Simulation summary

The added Ni atom (originally bonded to 3 Ni) carrying 2 CO on Ni(111) with an adatom (1.30 nm² cell) was studied in r2SCAN+rVV10, where its QTAIM charge of the Ni atom equals 0.58 e, its total Bader charge of the ligands equals -1.29 e, its outward shift of the Ni atom equals 0.07 Å, its shortest Ni–surface bond length equals 2.29 Å and its remaining back-bond count of the Ni atom to the surface equals 3.